According to r2SCAN+rVV10, a monoclinic Ta2Se3(10-1)/rhombohedral ZnPdF6(01-12) stack (remark: this method failed a lab check: work of separation) has a work of separation of 0.915 J/m².
According to r2SCAN+rVV10, an orthorhombic InGaN2(100) [wurtzite (11-20)]/antifluorite Be2C(111) stack has a work of separation of 2.04 J/m², a shortest distance across of 1.66 Å and an interface dipole of 0.247 eV.
At the r2SCAN+rVV10 level, an orthorhombic Ag2SiO3(001)/anti-K2NiF4-type Ca4P2O(001) stack shows a work of separation of 1.94 J/m², a shortest distance across of 2.15 Å and an interface dipole of 0.900 eV.
According to r2SCAN+rVV10, a Cu3Au-type HfIr3(100)/orthorhombic perovskite BaTiO3(100) stack (remark: this method failed a lab check: work of separation) has a work of separation of 3.35 J/m².
At the r2SCAN+rVV10 level, P-6m2 MoC(10-10) on C2/m CoGe(001), fit 3 shows a work of separation of 3.73 J/m², a shortest distance across of 1.87 Å and a contact potential of 1.28 eV.
According to r2SCAN+rVV10, a hexagonal HfB2(10-11)/trigonal SrMg2As2(0001) stack, fit 2 (remark: this method failed a lab check: work of separation) has a work of separation of 1.42 J/m².
At the r2SCAN+rVV10 level, a face-centered cubic Al(100)/tetragonal CuMnAs(001) stack shows a work of separation of 3.31 J/m², a shortest distance across of 2.41 Å and a contact potential of -0.297 eV.
According to r2SCAN+rVV10, an orthorhombic Sr2Si(001)/cubic BaO(100) stack has a work of separation of 0.562 J/m², a shortest distance across of 2.52 Å and an interface dipole of 1.50 eV.
At the r2SCAN+rVV10 level, P6/mmm SrPd5(0001) on C2/c Al2Ge2O7(11-1) (remark: this method failed a lab check: work of separation) shows a work of separation of 1.39 J/m².
According to r2SCAN+rVV10, Fm-3m Au(111) on R-3m KTbS2(0001), fit 3 (remark: this method failed a lab check: work of separation) has a work of separation of 0.416 J/m².
According to r2SCAN+rVV10, a cubic Fe3O4(100)/orthorhombic perovskite BaTiO3(100) stack (remark: this method failed a lab check: work of separation) has a work of separation of 2.18 J/m².
At the r2SCAN+rVV10 level, P63/mmc Ti3Al(10-10) on Fm-3m TiN(100) shows a work of separation of 3.29 J/m², a shortest distance across of 2.03 Å and a contact potential of 0.874 eV.